formula & space group & case & functional & result \\
\hline
Y$_5$TeSe$_5$ & #2 & point defect $\mathrm{V_{Y}}^{0}$ (site 2 of 3), 33-atom host supercell & r2SCAN meta-GGA & density of states within about 0.4 eV of the Fermi level 0.300 states/eV per atom \\
AuCu$_5$Ga$_2$ & #139 & point defect $\mathrm{Ga_{Cu}}^{0}$ (next to 8 Cu and 4 Ga), 32-atom host supercell & r2SCAN+SOC & density of states within about 0.4 eV of the Fermi level 0.283 states/eV per atom \\
Y$_5$TiN$_6$ & #12 & - & OFR2 & density of states within about 0.4 eV of the Fermi level 0.171 states/eV per atom \\
ZrTi$_6$Ge$_4$ & #12 & - & DFT (PBEsol) & density of states within about 0.4 eV of the Fermi level 0.945 states/eV per atom \\
YNiSn & #157 & point defect $\mathrm{As_{Sn}}$, site fraction 1/9 & r2SCAN meta-GGA & density of states within about 0.4 eV of the Fermi level 0.395 states/eV per atom \\
Ba$_2$AgZn$_3$ & #69 & - & HSE06 hybrid DFT & density of states within about 0.4 eV of the Fermi level 0.593 states/eV per atom \\
Mo$_9$NiSi$_6$ & #5 & point defect $\mathrm{V_{Mo}}^{0}$ (15-fold site), 32-atom host supercell & DFT-LDA & density of states within about 0.4 eV of the Fermi level 0.637 states/eV per atom \\
Ca$_3$N & #193 & point defect $\mathrm{H_{i}}^{0}$, 24-atom host supercell & DFT (PBEsol) & density of states within about 0.4 eV of the Fermi level 0.511 states/eV per atom \\
ScZr$_2$InN & #123 & point defect $\mathrm{O_{i}}^{0}$, 30-atom host supercell & r2SCAN+rVV10 & density of states within about 0.4 eV of the Fermi level 0.564 states/eV per atom \\
Fe$_{11}$Si$_5$ & #221 & - & HSE06 hybrid DFT & density of states within about 0.4 eV of the Fermi level 0.402 states/eV per atom; spin polarisation near the Fermi level -44.11 %; largest spin moment on one atom 3.090 μB \\
YB6 & Pm-3m & Pt substituting for Y, 1 in 4 & optB88-vdW & density of states within about 0.4 eV of the Fermi level 0.110 states/eV per atom \\
NbSnS3Se & P3m1 & Pb substituting for Sn (next to 6 S), 1 in 6 & HSE06+D3(BJ) & density of states within about 0.4 eV of the Fermi level 0.302 states/eV per atom \\
Co6Mg3Al2Si & Immm & - & WC & density of states within about 0.4 eV of the Fermi level 0.656 states/eV per atom \\
A15 Nb$_3$Si & - & point defect $\mathrm{In_{Si}}$, site fraction 1/16 & r2SCAN meta-GGA & density of states within about 0.4 eV of the Fermi level 1.003 states/eV per atom \\
2H-NbS$_2$ & - & point defect $\mathrm{Mg_{Nb}}$, site fraction 1/8 & TASK & density of states within about 0.4 eV of the Fermi level 0.511 states/eV per atom \\
CaCuIn & P31m & - & HSE06 hybrid DFT & density of states within about 0.4 eV of the Fermi level 0.469 states/eV per atom \\